With ωB97M-V/SMD//B3LYP-D4, we obtain for the fourth transition state in the aqueous cleavage of the Si-N bond of SiF2-NH in the ring SiF2NH(SiH2NH)2 (a cluster model of silicon nitride) by water (helped by H3PO4) (3 further explicit waters, etchant at 1 mol/L, associative path; at this point: 2 H transfers) a Si(central)–N(leaving) Wiberg index of 0.64, a net atomic charge of the silicon centre from intrinsic atomic orbitals of 1.84 e and a leaving N atom charge (IAO) of -1.18 e.
With ωB97M-V/SMD//B3LYP-D4, we obtain for the first intermediate in the aqueous cleavage of the Si-N bond of Si(NHSiH3)(OH)2-NHSiH3 (a cluster model of silicon nitride) by OH⁻ with N(CH3)4⁺ (3 further explicit waters, etchant at 1 mol/L, its parts already together, associative path; at this point: adduct) a Si(central)–N(leaving) Wiberg index of 0.68, a net atomic charge of the silicon centre from intrinsic atomic orbitals of 1.76 e and a leaving N atom charge (IAO) of -1.16 e.
With ωB97M-V/SMD//B3LYP-D4, we obtain for the second intermediate in the aqueous cleavage of the Si-N bond of Si(NHSiH3)(NH2)2-NH2 (a cluster model of silicon nitride) by HO2⁻ (keeping its O-O bond) (3 further explicit waters, etchant at 1 mol/L, associative path; at this point: adduct) a Si(central)–N(leaving) Wiberg index of 0.35, a net atomic charge of the silicon centre from intrinsic atomic orbitals of 1.71 e, a leaving N atom charge (IAO) of -0.77 e and a Wiberg index of the Si–O bond just formed of 0.57.
With ωB97M-V/SMD//B3LYP-D4, we obtain for the third TS of the Si-N hydrolysis of SiF3-N(SiH3)2 (Si3N4 cluster model) in water (1 further explicit water, in pure water, associative path; at this point: Si-N breaks) a Si(central)–N(leaving) Wiberg index of 0.21, a net atomic charge of the silicon centre from intrinsic atomic orbitals of 2.05 e and a leaving N atom charge (IAO) of -1.14 e.
With ωB97M-V/SMD//B3LYP-D4, we obtain for silicon nitride cluster SiF3-N(SiH3)2, first transition state of aqueous Si-N bond cleavage by water (2 further explicit waters, in pure water, associative path; at this point: Si-O forms) a Si(central)–N(leaving) Wiberg index of 0.82, a net atomic charge of the silicon centre from intrinsic atomic orbitals of 2.03 e, a leaving N atom charge (IAO) of -1.35 e and a Si-O WBO (bond being formed) of 0.12.
Calculations on the third transition state for Si–N bond cleavage by aqueous H2PO4⁻ in the silicon nitride cluster model Si(NHSiH3)2(NH2)-NH2 (3 further explicit waters, etchant at 1 mol/L, associative path; at this point: Si-N breaks) with ωB97M-V/SMD//B3LYP-D4 yield a Si(central)–N(leaving) Wiberg index of 0.14, a net atomic charge of the silicon centre from intrinsic atomic orbitals of 1.79 e and a leaving N atom charge (IAO) of -0.82 e.
With ωB97M-V/SMD//B3LYP-D4, we obtain for the second activated complex in the rupture of the Si–N bond of SiF3–NHSi(NH2)3 (a cluster mimicking silicon nitride) by HF2⁻ in aqueous medium (3 further explicit waters, etchant at 1 mol/L, associative path; at this point: Si-F forms) a Si(central)–N(leaving) Wiberg index of 0.70, a net atomic charge of the silicon centre from intrinsic atomic orbitals of 1.97 e, a leaving N atom charge (IAO) of -1.19 e and a Si-F WBO (bond being formed) of 0.12.
Calculations on the fourth intermediate in the aqueous cleavage of the Si-N bond of SiF3-N(CH3)SiH3 (a cluster model of SiCN) by water (helped by H3PO4) (3 further explicit waters, etchant at 1 mol/L, associative path; at this point: adduct) with ωB97M-V/SMD//B3LYP-D4 yield a Si(central)–N(leaving) Wiberg index of 0.44, a net atomic charge of the silicon centre from intrinsic atomic orbitals of 2.00 e, a leaving N atom charge (IAO) of -0.80 e and a Wiberg index of the Si–O bond just formed of 0.71.
Calculations on the second intermediate in the aqueous cleavage of the Si-N bond of Si(NHSiH3)2(NH2)-NH2 (a cluster model of silicon nitride) by HO2⁻ (keeping its O-O bond) (3 further explicit waters, etchant at 1 mol/L, associative path; at this point: adduct) with ωB97M-V/SMD//B3LYP-D4 yield a Si(central)–N(leaving) Wiberg index of 0.75, a net atomic charge of the silicon centre from intrinsic atomic orbitals of 1.71 e, a leaving N atom charge (IAO) of -1.01 e and a Wiberg index of the Si–O bond just formed of 0.55.
With ωB97M-V/SMD//B3LYP-D4, we obtain for the second transition state in the aqueous cleavage of the Si-N bond of Si(OH)3-NHSi(NH2)3 (a cluster model of silicon nitride) by acid hydrolysis with H3O⁺ (3 further explicit waters, etchant at 1 mol/L, associative path; at this point: H transfer) a Si(central)–N(leaving) Wiberg index of 0.41, a net atomic charge of the silicon centre from intrinsic atomic orbitals of 1.86 e and a leaving N atom charge (IAO) of -0.95 e.